a-InGaZnO4 obtained at a quenching rate of 3 K ps⁻¹, Zn atom (neighbours O at 1.87, 1.92, 1.98 and 2.04 Å; nearest metal Zn at 3.11 Å), sample 5, generated by quenching, no defect introduced
functional: r2SCAN ΔSCF
remark: not checked against measurements; a learned potential made the glass
Zn 2p BE shift vs. mean Zn BE of the defect-free film: -0.59 eV

α-cristobalite SiO2(101) with 4.9 × 10¹⁴ F atoms per cm², ligand transfer F* + HI → I* + HF, which hands I to a top Si atom (originally bonded to 3 O and 1 F), A = 1.63 nm² per surface cell
functional: HSE06-D3(BJ)//r2SCAN+rVV10
remark: not checked against measurements
adsorption energy of the unreacted molecule (negative = exothermic): -0.30 eV
ΔE_rxn (separated reactants → separated products): 0.54 eV
ΔE_rxn (separated reactants → adsorbed products, before desorption): 0.37 eV
desorption energy of the gaseous reaction product: 0.17 eV

gas-phase reaction Al(NMe2)2 → Al(NMe2) + NMe2
functional: CCSD(T)//PBE0-D3(BJ)
remark: not checked against measurements
bond dissociation enthalpy (BDE) at 298 K: 197.1 kJ mol⁻¹

Si in Fd-3m, ordered alloy with Sn on 1 of 8 Si sites, neutral Si7Sn cell of symmetry P-43m, in shear on (111) along [11-2], other stresses relaxed
functional: DFT (r2SCAN)
deformation energy (1.4% strain in shear): 0.7 meV per atom
deformation energy (3.5% strain in shear): 4.2 meV per atom
deformation energy (7% strain in shear): 16.3 meV per atom
deformation energy (10.5% strain in shear): 35.3 meV per atom
deformation energy (14% strain in shear): 59.8 meV per atom
deformation energy (17.5% strain in shear): 88.7 meV per atom

gas-phase reaction [Bi(OMe)3]2 → 2 Bi(OMe)3
functional: a collision-limit estimate on ωB97M-V//PBE0-D3(BJ)
remark: not checked against measurements
log10 k_∞ (s⁻¹), upper bound, 200 °C: 9.8
log10 k_∞ (s⁻¹), upper bound, 300 °C: 11.5
log10 k_∞ (s⁻¹), upper bound, 400 °C: 12.8

fluorinated (-111) surface of monoclinic HfO2 with 18.3 F atoms per nm², surface Hf atom (bonded to 4 F and 4 O; 2.2 Å below the adsorbate-free surface's top heavy atom; one of 2 alike) beside intact adsorbed pyridine, coverage 0.76 × 10¹⁴ cm⁻²
functional: r2SCAN on r2SCAN+rVV10 geometries
remark: the surface is metastable, as it has a lower form; a bond of the surface opens
initial-state Bader charge of Hf (no core hole): 2.73 e
Bader charge of Hf with the core hole (hole charge included): 2.92 e
spread of initial-state Hf 4f7/2 binding-energy shifts over like sites (maximum minus minimum): 0.07 eV

Mo(110)-(2×1)-O (θ = 1/2, 3-fold hollow sites), surface Mo atom (bonded to O and 10 Mo, and to F of the adsorbate; 1.1 Å below the adsorbate-free surface's top heavy atom; one of 4 alike) beside reacted MoF6 (split into F4Mo (on Mo and O) and 2 × F (on Mo)), coverage 0.89 × 10¹⁴ cm⁻²
functional: r2SCAN+rVV10
remark: other products may be lower
r(Mo-O): 2.05 angstrom
minimum bond distance r_min(Mo–Mo): 2.57 angstrom
max. Mo-Mo bond distance: 3.29 angstrom
surface–adsorbate Mo–F bond length: 2.22 angstrom

a-Al2O3 functionalized with OH at 7.2 groups/nm², F atom (bonded to Al of the surface; accepting an H bond from O) of reacted F2 (split into 2 × F (on Al)), coverage 0.90 × 10¹⁴ cm⁻²
functional: HSE06 ΔSCF on r2SCAN+rVV10 geometries
remark: not checked against measurements; one small patch, and a learned potential made the glass; the surface is metastable, as it has a lower form; other products may be lower
ΔBE(F 1s) vs. F bonded to F in F2(g): -5.57 eV

Ru (0001), bare, reaction Hf(OtBu)4 → Hf(OtBu)3* + OtBu* (Hf(OtBu)4 = tetrakis(tert-butoxo)hafnium), slab cell with a surface area of 1.57 nm²
functional: r2SCAN+rVV10
remark: this method missed its lab check on barriers; a lower path may exist; crowded by its periodic images; the saddle may be that of another motion
activation barrier from the adsorbed state: 0.46 eV
transition-state energy relative to the separated reactants: -2.44 eV

gas-phase reaction MoO2Br2 + Si(OH)(OSiH3)3 → MoO2(OH)Br + SiBr(OSiH3)3, second reactant: a molecular model of a lone silanol; surface modeled: silica
functional: PW6B95-D3(BJ)//ωB97X-D3(BJ)
remark: not checked against measurements
298 K reaction enthalpy: 47.8 kJ mol⁻¹

clean AlN(10-10) with adsorbed NH3, molecularly adsorbed at 1.08 per nm²
functional: r2SCAN+rVV10
net Bader charge of the adsorbate: -0.04 e
adsorption-induced vacuum level shift: -0.86 eV

amorphous 1:1:4 indium-gallium-zinc oxide, O atom (bonded to 4 Zn; 3.25 Å from the defect) at an O vacancy (charge +2; the missing O was bonded to 1 Ga and 3 Zn; nearest metals Zn at 1.8 Å, Zn at 2.3 Å, Zn at 2.3 Å, Ga at 2.3 Å and Ga at 3.2 Å)
functional: DFT (r2SCAN)
remark: such values missed their lab check; a learned potential made the glass; includes a lasting rearrangement of the glass
¹⁷O QCC (C_Q): -1.85 MHz
electric-field-gradient (EFG) asymmetry η: 0.80

one Bi atom on free-standing nanoporous graphene with a pore made by removing one carbon hexagon, its 6 rim atoms replaced by O
functional: rev-vdW-DF2 on r2SCAN+rVV10 geometries
remark: the same calculation in r2SCAN+rVV10 missed its lab check; the top is a crossing of two electronic states
E_TS (through-sheet penetration, free atom = 0): 0.84 eV
energy at the through-sheet saddle point with respect to an adatom on the defect-free sheet: 1.02 eV

process BiO(g) + e⁻ → Bi⁺(g) + O(g) + 2e⁻
functional: r2SCAN-D4//ωB97X-D3(BJ)
remark: not checked against measurements; an atom's spin-orbit lowering may be too small
thermochemical threshold at 0 K: 11.16 eV

the gas-phase dissociation In(SiH3)3 → In(SiH3)2 + SiH3
functional: PBE0-D3(BJ)//ωB97X-D3(BJ)
remark: not checked against measurements
bond dissociation energy at 0 K: 2.53 eV

gas-phase dissociative ionization e⁻ + GeCl(OMe) → Ge(OMe) + Cl⁺ + 2 e⁻
functional: B2GP-PLYP-D3(BJ)//ωB97X-D3(BJ)
remark: not checked against measurements
thermochemical threshold at 0 K: 17.16 eV

unsupported (110) thin film of fluorite-structured CeO2 (Fm-3m) with 12 cation layers, uncovered surfaces
functional: r2SCAN+rVV10
remark: not checked against measurements; the k-mesh can miss a band edge
electron affinity E_vac − E_C (bulk E_C, avg. of both faces): 3.31 eV

interstitial H in amorphous In-Ga-Zn oxide (In:Ga:Zn = 1:1:2), 162-atom sample no. 4
functional: HSE06 + transition-state theory with r2SCAN prefactors
remark: a learned potential made the glass; the activation energy is too high, to judge by measurements
base-10 logarithm of the defect diffusivity in cm²/s at 100 °C in the +1 charge state: -21.6
base-10 logarithm of the defect diffusivity in cm²/s at 200 °C in the +1 charge state: -17.3
base-10 logarithm of the defect diffusivity in cm²/s at 300 °C in the +1 charge state: -14.6
base-10 logarithm of the defect diffusivity in cm²/s at 400 °C in the +1 charge state: -12.6

cubic CdTe in F-43m, no. 216, O on Te's site at the perfect screw dislocation, Burgers vector 1/2⟨110⟩, line along ⟨110⟩, core structure: shuffle set, in the middle of a six-membered ring, one defect per 18.5 Å of line
functional: DFT (r2SCAN)
remark: this method missed its lab check in Si
E_b to the dislocation (E_b > 0 attractive), E_F − E_VBM = 0.12 eV: 0.56 eV
E_b to the dislocation (E_b > 0 attractive), E_F − E_VBM = 1.07 eV: 0.56 eV

the gas-phase dissociative ionization e⁻ + HCOOMe → CH3OCO + H⁺ + 2 e⁻, parent molecule: methyl formate
functional: B2GP-PLYP-D3(BJ)//ωB97X-D3(BJ)
remark: this method's mean absolute error is over its lab check's limit
thermochemical threshold at 0 K: 17.71 eV

the gas-phase dissociative ionization e⁻ + nPrOH → C2H5 + CH2OH⁺ + 2 e⁻, parent molecule: 1-propanol
functional: CCSD(T)//ωB97X-D3(BJ)
thermochemical threshold at 0 K: 11.14 eV

outward hopping of O at the Al termination of RuAl(100), O areal density 1.4 nm⁻², from the energetically preferred site 2.15–4.3 Å below the surface to that in the top 2.15 Å
functional: BEEF-vdW + harmonic transition-state theory on rescaled rev-vdW-DF2 geometries and vibrations
remark: not checked against measurements
log₁₀ rate constant (s⁻¹) at 200 °C: -7.4
log₁₀ rate constant (s⁻¹) at 300 °C: -3.9
log₁₀ rate constant (s⁻¹) at 400 °C: -1.4

gaseous GeCl3(dmae), name: trichloro(2-dimethylaminoethoxy)germane
functional: B2GP-PLYP-D3(BJ)//ωB97X-D3(BJ)
remark: not checked against measurements
vertical ionization energy: 10.26 eV
adiabatic ionization energy (rearranged cation): 7.82 eV
adiabatic EA with rearrangement of the anion: 1.42 eV
E(neutral) − E(anion) at the rearranged anion geometry: 2.98 eV

the (221)[1-10] symmetric tilt grain boundary in C11b WSi2
functional: DFT (PBEsol)
remark: not checked against measurements
GBE (grain boundary energy): 1.818 J m⁻²